Computed values

[PBEsol + harmonic transition-state theory on rescaled r2SCAN geometries and vibrations] VSi2 (vanadium disilicide) [P6222], migration of the F interstitial, in the direction of most rapid transport, [001] (remark: not checked against measurements; most of the impurity would be trapped at vacancies, so a measured diffusivity would be lower; reaching this path from the most stable site may cost more): log10 of the diffusivity in m²/s (100 °C) = -12.7, log10 of the diffusivity in m²/s (400 °C) = -10.0, log10 of the diffusivity in m²/s (800 °C) = -8.7, activation energy of diffusion (Arrhenius slope at 400 °C) = 0.45 eV, log10 of the diffusion prefactor D0 in m²/s (400 °C) = -6.6
[RPBE + harmonic transition-state theory on rescaled r2SCAN geometries and vibrations] MoN [Pnma], O migration by the interstitial mechanism, at rest O takes a site of N and pushes that atom out, in the fastest direction, along [010] (remark: not checked against measurements; the lowest interstitial has a host atom off its site, which may take a high barrier to reach; in the undisturbed crystal it would dissolve less, bind to vacancies much more strongly and perhaps move faster; the small cell strains the saddle, raising its energy; one saddle of the network is mostly a move of host atoms, with an assumed prefactor; one hop wasn't confirmed by a DFT saddle, so a barrier may be higher; a lower path may have been missed; most of the impurity would be trapped at vacancies, so a measured diffusivity would be lower; reaching this path from the most stable site may cost more): log10 of the diffusivity in m²/s (100 °C) = -38.7, log10 of the diffusivity in m²/s (400 °C) = -24.7, log10 of the diffusivity in m²/s (800 °C) = -18.2, activation energy of diffusion (Arrhenius slope at 400 °C) = 2.33 eV, log10 of the diffusion prefactor D0 in m²/s (400 °C) = -7.3
[RPBE + harmonic transition-state theory on rescaled r2SCAN geometries and vibrations] V2N (divanadium nitride) [P-31m], migration of the B interstitial, [001] direction, where diffusivity is lowest (remark: not checked against measurements; the lowest interstitial has a host atom off its site, which may take a high barrier to reach; in the undisturbed crystal it would dissolve less, bind to vacancies more strongly and perhaps move faster; one saddle of the network is mostly a move of host atoms, with an assumed prefactor): log10 of the diffusivity in m²/s (100 °C) = -41.2, log10 of the diffusivity in m²/s (400 °C) = -25.6, log10 of the diffusivity in m²/s (800 °C) = -18.4, activation energy of diffusion (Arrhenius slope at 400 °C) = 2.59 eV, log10 of the diffusion prefactor D0 in m²/s (400 °C) = -6.2
[RPBE + harmonic transition-state theory on rescaled r2SCAN geometries and vibrations] Ta4N5 [I4/m], migration of the C interstitial, via kick-out of N by C, along the fastest diffusion direction, [001] (remark: not checked against measurements; most of the impurity would be trapped at vacancies, so a measured diffusivity would be lower): log10 of the diffusivity in m²/s (100 °C) = -43.2, log10 of the diffusivity in m²/s (400 °C) = -26.4, log10 of the diffusivity in m²/s (800 °C) = -18.6, activation energy of diffusion (Arrhenius slope at 400 °C) = 2.79 eV, log10 of the diffusion prefactor D0 in m²/s (400 °C) = -5.5